isolated Mo atom on a suspended pristine 1T-PtS2 monolayer by HSE06+rVV10 on r2SCAN+rVV10 geometries (remark: the same calculation in r2SCAN+rVV10 missed its lab check) -> maximum binding energy over all sites, relative to the free atom (positive = bound) 3.81 eV, ETS − E_free atom for penetration through the sheet -1.48 eV
amorphous Al2O3 with 7.2×10¹⁴ OH/cm², reaction nPrCOOH → C4H7O2* + H* (by O-H scission; nPrCOOH = butanoic acid), 1.11 nm² surface unit cell by ωB97M-V//r2SCAN+rVV10 (remark: not checked against measurements; one patch of a glass that a learned potential made; the slab has a lower form) -> energy change from isolated reactants to adsorbed products, surface annealed -1.56 eV
amorphous SiO2 with 4.1 OH per nm², Si atom (in Cl2HOSi; bonded to O and 2 Cl, and to O of the surface) of the adsorbed product of the step O-SiCl3* + H2O → O-SiCl2(OH)* + HCl (earlier: SiCl4 binds at O-H and loses Cl as HCl), coverage 0.69 per nm² by HSE06 ΔSCF on r2SCAN+rVV10 geometries (remark: not checked against measurements; one small patch, and a learned potential made the glass; the surface is metastable, as it has a lower form; the product may have lower forms) -> ΔEB(Si 2p3/2) relative to Si bound to 4 Cl in SiCl4(g) -1.12 eV
a-InGaZnO4 with OH coverage of 6.9 nm⁻², C atom (in C5HF6O2; bonded to O and 2 C; one of 2 alike) of reacted hexafluoroacetylacetone (enol) (split into C5HF6O2 (on Ga) and H (on O)), at a coverage of 0.86/nm² by r2SCAN on r2SCAN+rVV10 geometries (remark: one small patch, and a learned potential made the glass; the surface is metastable, as it has a lower form; other products may be lower; less sure, as electrons probably drifted into a level that the hole pulls down) -> C Bader charge (core-hole state, incl. hole charge) -0.33 e, number of electrons gained by the adsorbate on core-hole formation from Bader analysis, which overestimates the charge transfer 0.29